Computed values

Experiment gives F3Sb (orthorhombic, Ama2) a density of 4.379 g/cm³ (294 K). When F$_{3}$Sb (space group P4/mbm) is calculated with r2SCAN+D4, the density is 3.45 g/cm^3.